Calculations on W on Al's site in luzonite Ga3AlAs4 (space group P-43m) (an ordered alloy) with HSE06 yield a most positive stable charge of 1 e and a minimum stable charge state of -1 e.

Calculations on Pt on In's site in InAl3As4 (space group P-43m) (an ordered alloy) with r2SCAN with HSE06 band edges (remark: a charge may not be stable) yield a most positive stable charge of 2 e and a minimum stable charge state of -3 e.